- LiIr2Y2 [Immm]: PET-OMat-S (machine-learned potential) bulk modulus 90 GPa
- calcium disulphide [Cmcm]: SevenNet-l3i5 (machine-learned potential) bulk modulus 37 GPa
- GaB3P4 [Cm]: PET-OMAD-S (machine-learned potential) bulk modulus 134 GPa
- AgLaMg2 [F-43m]: PET-OMAD-S (machine-learned potential) bulk modulus 42 GPa
- As4SeS3Br4 [Cm]: rVV10 bulk modulus 24 GPa
- InCaGeH [P3m1]: PBEsol bulk modulus 47 GPa
- Mg4Cd3S6Se [R3m]: PBEsol bulk modulus 57 GPa
- HgMg2O3 [P-6m2]: MACE-MPA-0 (machine-learned potential) bulk modulus 94 GPa
- SnZrScN [P63mc]: PBEsol bulk modulus 134 GPa
- PtLaP [P63/mmc]: SevenNet-0 (machine-learned potential) bulk modulus 114 GPa
- Zr2SiSb3 [P-4m2]: PBEsol bulk modulus 105 GPa
- wurtzite GaSb [P63mc]: PET-OMAD-S (machine-learned potential) bulk modulus 48 GPa [expt.: GaSb (zincblende, F-43m): bulk modulus 56.3 GPa]
- Ti3S2Se4 [P-3m1]: LDA bulk modulus 53 GPa
- PdNi2Se4 [Cmmm]: PBEsol bulk modulus 80 GPa
- InLaCa2N [P4/mmm]: PET-MAD-S 1.6 (machine-learned potential) bulk modulus 60 GPa
- ScCdCuS3 [Cm]: PBEsol bulk modulus 72 GPa